DFT results

DFT (r2SCAN) gives Ba5SrMg2Si4O16 in P2 an energy of formation of -3.2 eV/atom. DFT (r2SCAN) gives the thallium rhenium oxide TlReO₃ in Cmcm, #63 an energy of formation of -1.5 eV/atom. r²SCAN+D4 predicts that SbTe5 in C2 has an energy of formation of 0.0 eV/atom. DFT (r2SCAN) gives the copper tantalum oxide Cu₉Ta₈O₂₄ in C2/m, #12 an energy of formation of -2.2 eV/atom. r²SCAN+rVV10 gives Cs8Rb2AgCu4Nb4AsTe20 in C2 an energy of formation of -0.7 eV/atom. r²SCAN+rVV10 predicts that NaLiNi₃Ga₅ intermetallic in P4/nmm, #129 has an energy of formation of -0.3 eV/atom. DFT (r2SCAN) predicts that double perovskite GdO₆RuSr₂ has an energy of formation of -2.7 eV/atom. DFT (r2SCAN) predicts that the vanadium gallium carbide V₂Ga₂C in P6₃/mmc, #194 has an energy of formation of -0.5 eV/atom. r²SCAN+rVV10 predicts that F₆O₂RuV in P1, #1 has an energy of formation of -2.3 eV/atom. r²SCAN+rVV10 predicts that CdS₄SiSr in I4̄, #82 has an energy of formation of -1.3 eV/atom. DFT (r2SCAN) gives YSc2Ge6SbTe12 in P-1 an energy of formation of -0.5 eV/atom. r²SCAN+U gives the copper tantalum molybdenum oxide CuTa₁₆Mo₇O₄₈ in P1, #1 an energy of formation of -2.7 eV/atom. DFT (r2SCAN) gives RuOs₃ intermetallic in P6̄m2, #187 an energy of formation of 0.0 eV/atom. HSEsol predicts that the magnesium beryllium zinc hydride Mg₄Be₃ZnH₁₆ in Pm, #6 has an energy of formation of -0.1 eV/atom. DFT (r2SCAN) predicts that Co₄IrPd₄ intermetallic in Cmcm, #63 has an energy of formation of 0.0 eV/atom. hybrid DFT (HSE06) predicts that SrB5C2N2H3 in P1 has an energy of formation of -0.6 eV/atom.